Compound; Space group; System; Functional; Magnetization M [μ_B/atom]
Ti4In; -; (010) film, thickness ≈ 8 Å, indexed as {001} in the underlying tetragonal cell, Tl substituted for the outermost In; DFT-PBEsol; 0.3
Ni8P; I4/mmm; (101) surface, 9.4 Å film; DFT-r2SCAN; 0.5
Fe2CoNi2; R-3m; (10-11) surface, 6.4 Å film; r2SCAN+rVV10; 1.8
MoRu6; -; (001) film, thickness ≈ 12 Å, indexed as {210} in the underlying cubic cell, Fe substituted for the outermost Ru; DFT (LDA); 0.3
monoclinic Ca2Ru3O8; #12; -; DFT-PBEsol; 0.1
monoclinic Mn2Ni4Zn3; #12; (0 0 1) surface, 22.1 Å thick layer; DFT-r2SCAN; 0.9
rhombohedral La2ZnVO6; #148; -; PBEsol+SOC; 0.1
hexagonal Ta2RuFe3; #194; -; DFT (LDA); 0.2